Simulation summary

When one CO molecule in amorphous GeSe2 (at one cell's bottleneck, centred 2.44 Å from the nearest atom of the undisturbed glass, closest contact O to Se 2.87 Å) is calculated with PBE0-D3(BJ) on r²SCAN+rVV10 geometries (remark: not checked against measurements; a learned potential made the glass; what the saddle joins is unconfirmed; the top is approximate, as no saddle converged), the barrier to permeation (highest point of the easiest path through the glass, relative to the free gas) is 0.32 eV and the barrier to diffusion (highest point of the easiest path through the glass, relative to the lowest site) is 0.61 eV.